Calculated properties

crystal & symmetry & case & method & remark & result \\
\hline
MeNHNH2 adsorbed on hydroxylated α-Al2O3(0001), with 15.3 bridging OH per nm² & - & coverage 0.73 per nm², intact & r2SCAN+rVV10 & - & distortion energy of the surface on adsorption 0.08 eV; distortion energy of the adsorbate, E$_{dist}$,ads 0.02 eV; E$_{int}$ between the deformed adsorbate and surface -0.85 eV; nonlocal dispersion component of E$_{ads}$ -0.22 eV \\
Cl_O defect in a-Ga-Zn-O (Ga/Zn = 2/1) & - & at an O site originally bonded to Ga at 1.85 Å, Ga at 2.03 Å, Zn at 2.12 Å, Zn at 2.15 Å & r²SCAN & a learned potential made the glass; not checked against measurements; one site in one model; in a larger cell the conduction band may take its electrons & trap depth E$_{c}$ − E$_{t}$ (+/-) -0.64 eV \\
surface reaction SiF$_{4}$_ads → SiF$_{3}$_ads + F_ads on Mo(110) with 14.3 × 10¹⁴ cm⁻² of preadsorbed Si & - & 1.12 nm² cell & rev-vdW-DF2 & - & transition-state Si–F bond length for the bond being broken 1.75 Å; abs(ν$_{imag}$) at the TS, rigid slab 64 cm-1; net charge on the adsorbate at the saddle point (Bader partitioning) -0.50 e; ΔE$_{ZPE}$‡ for the forward reaction -0.04 eV \\
isolated neutral Ar–Pb atom pair & - & lowest electronic state found, head-on collision, by centre-of-mass energy & scalar-relativistic LDA & not checked against measurements & classical turning point at 300 eV 0.878 Å; classical turning point at 1000 eV 0.632 Å; classical turning point at 3000 eV 0.4419 Å \\
amorphous SiO2 with 1.4 free OH per nm² & - & etch step (*O)3Si(OH) + HF(g) + H2O(g) → (*O)2SiF(OH) + *OH + H2O(g) (HF breaking the Si-O back bond, with H2O as the proton's relay), at the Si that starts bonded to O at 1.62, O at 1.63, O at 1.65 and O at 1.66 Å, whose 1.66 Å bond breaks, 1.45 nm² cell & transition-state theory on r2SCAN+rVV10 & this method missed its lab check on barriers; a lower adsorbed state, with the proton already passed, may exist; one patch of a glass that a learned potential made; one site of one small amorphous model; the surface is metastable, as it has a lower form & log₁₀ of the surface reaction rate constant k (s⁻¹) from the adsorbed state at 25 °C 4.5; log₁₀ of the surface reaction rate constant k (s⁻¹) from the adsorbed state at 250 °C 7.6; log₁₀ of the surface reaction rate constant k (s⁻¹) from the adsorbed state at 600 °C 9.2 \\
iPrOH adsorbed on amorphous HfO2 with 6.7 OH per nm² & - & coverage 0.84 per nm², intact & RPBE-D3//r2SCAN+rVV10 & not checked against measurements; one small patch, and a learned potential made the glass & adsorption energy, defined as E(adsorbate/surface) − E(surface) − E(free adsorbate) -1.07 eV \\
heavily Mo-doped ZnO (P6₃mc) at a doping level of 8.8×10²⁰ cm⁻³ (2.08% of Zn replaced) & - & periodic array of neutral dopants, at the undoped r2SCAN lattice, no spin-orbit coupling & TASK on r2SCAN geometries & the same calculation in HSE06 missed its lab check & c-axis optical effective mass of the undoped host at the same electron density in the rigid-band approximation 0.491 mₑ; free-carrier optical mass for light polarized perpendicular to c (rigid-band host, equal electron concentration) 0.513 mₑ \\
gaseous AlH(nBu) & - & name: butylhydridoaluminium & binary-encounter-Bethe (BEB) theory on Hartree-Fock orbitals with an ωB97M-V threshold & not checked against measurements & total electron ionization cross section at 8 eV 0.327 Å²; total electron ionization cross section at 10 eV 0.849 Å²; total electron ionization cross section at 12 eV 1.48 Å²; total electron ionization cross section at 15 eV 3.00 Å²; total electron ionization cross section at 20 eV 6.30 Å²; total electron ionization cross section at 30 eV 10.8 Å² \\
alpha-Co & - & V$_{\mathrm{Co}}$-Si$_{\mathrm{Co}}$ associate, in the lowest form on its migration path & PBEsol & a rival form or path lies close; the same calculation in RPBE missed its lab check & lowest eigenvalue of the elastic dipole tensor (positive for lattice expansion) -7.2 eV; median of the three elastic dipole tensor eigenvalues (positive when the crystal tends to expand) -5.8 eV; largest principal value of the elastic dipole tensor (positive for lattice expansion) -5.3 eV \\
adsorbed NO on the (10$\bar{1}$1) surface of ruthenium & - & 0.93 nm² cell & RPBE//rev-vdW-DF2 & - & integral adsorption energy per adsorbate at 1.1 nm⁻² (negative if bound) -2.15 eV; integral adsorption energy per adsorbate at 3.2 nm⁻² (negative if bound) -2.17 eV; integral adsorption energy per adsorbate at 4.3 nm⁻² (negative if bound) -2.24 eV; integral adsorption energy per adsorbate at 7.6 nm⁻² (negative if bound) -2.21 eV; integral adsorption energy per adsorbate at 8.6 nm⁻² (negative if bound) -2.17 eV; integral adsorption energy per adsorbate at 9.7 nm⁻² (negative if bound) -2.18 eV \\
shorted MIM capacitor with a wurtzite Al$_{0.67}$Sc$_{0.33}$N(0001) dielectric and Au(111) electrodes & - & 8 cation planes thick, ordered alloy with zigzag chains of the rarer cation, fcc Au strained to fit the film, abrupt single-domain model & TASK on r2SCAN+rVV10 geometries & the same calculation in HSE06 missed its lab check; an electrode reconstructed & electron barrier height for polarization directed away from the interface 2.68 eV; Φ$_{n}$ (P pointing toward the interface) 1.83 eV; hole SBH at the interface on the tail side of the polarization vector 1.03 eV; Schottky barrier for holes Φ$_{Bp}$ (P toward the contact) 1.89 eV \\
amorphous mixed oxide of indium, gallium and zinc in the atomic proportions 2:1:1 & - & Ga atom (bonded to 4 O; 2.73 Å from the defect) at an O vacancy holding one H (charge +1; as H on metal; the missing O was bonded to 1 In and 2 Ga; nearest metals Ga at 1.8 Å, In at 2.0 Å, Ga at 2.7 Å, Zn at 3.2 Å and In at 3.3 Å) & r²SCAN & such values missed their lab check; a learned potential made the glass & ⁷¹Ga quadrupolar coupling constant C_Q -21.7 MHz; EFG tensor asymmetry 0.33 \\
Cu & Fm$\bar{3}$m, cubic & Ta_Cu-B_i pair, 108-site supercell & PBEsol on rescaled r2SCAN geometries & not checked against measurements; the lone B has another site of nearly the same energy; only an order of magnitude, with no vibrational entropy & equilibrium log₁₀[c$_{pair}$/(c$_{1}$ c$_{2}$)] in dilute solution at 100 °C (c$_{1}$ and c$_{2}$ for unpaired atoms, all concentrations per host atom) 6.5; equilibrium log₁₀[c$_{pair}$/(c$_{1}$ c$_{2}$)] in dilute solution at 400 °C (c$_{1}$ and c$_{2}$ for unpaired atoms, all concentrations per host atom) 4.0 \\
gas-phase reaction Rh(C5Me5)(CO)2 + H2 → RhH(CO)2 + C5Me5H & - & - & transition-state theory on PBE0-D3(BJ) & not checked against measurements; the saddle lies below the separated products; oxidative addition wasn't searched & log10(k$_{obs}$/s⁻¹) under pseudo-first-order conditions, 100 Pa co-reactant, 200 °C -12.3; log10(k$_{obs}$/s⁻¹) under pseudo-first-order conditions, 100 Pa co-reactant, 300 °C -9.5; log10(k$_{obs}$/s⁻¹) under pseudo-first-order conditions, 100 Pa co-reactant, 400 °C -7.5 \\
gas-phase reaction InI → In + I & - & - & PBE0-D3(BJ) & - & In-I bond length to the leaving ligand in the reactant 2.774 Å; total Wiberg-Mayer bond order to the leaving ligand 1.13; k$_{rel}$ (relaxed force constant) of the bond undergoing dissociation 106 N/m; net charge on the dissociating ligand in the undissociated reactant from Bader analysis -0.58 e; vertical electronic dissociation energy (unrelaxed fragments) 358 kJ/mol \\
H loss from CH$_{3}$CCHCCH$_{3}$* to give CH$_{3}$CCHCCH$_{2}$* and H* on the Al-terminated (001) facet of θ-CuAl$_{2}$ already covered by 10.9 O adatoms per nm² & - & 1.46 nm² cell & optB88-vdW//rev-vdW-DF2 & not checked against measurements; the surface itself rearranges; the layer rearranges into a higher form than its reference, and a lower one may exist; the layer has a lower arrangement that the search missed; may include a further rebuilding of the surface & ΔE of reaction with adsorbates at infinite separation -0.61 eV \\